- a-ZrO2 covered by largely disordered NbTl, interfacial oxygen 4.5 nm⁻²: r²SCAN (remark: a learned potential made the glass; this method failed its lab check) gate electrode EWF 4.082 eV